| Compound | Symmetry | Case | Method | Remark | top zone-centre optical mode [cm-1] |
|---|---|---|---|---|---|
| Si3Ge2Sn | I-4m2 | at 2 GPa | r2SCAN | without LO-TO splitting | 473 |
| KGaSi | P6̄m2 | - | PET-MAD-S 1.6 (machine-learned potential) | without LO-TO splitting | 368 |